Formula & Functional & Shortest iridium-iridium bond from adsorbate to surface [Å] & Shortest interfacial C–Ir bond, adsorbate C to surface Ir [Å] & Longest carbon-carbon bond length in the adsorbate [Å] & Adsorbate Ir–C bond length [Å] \\
\hline
Ir(EtCp) adsorbed on Ir(211) & rev-vdW-DF2 & 2.54 & 2.19 & 1.53 & 2.09 \\